Simulation summary

AlAs (F-43m), in compression along [100], other stresses relaxed
functional: RPBE
remark: not checked against measurements
theoretical compressive strength at the first true-stress peak: 8.24 GPa
engineering compressive strain at the ideal compressive strength: 22 %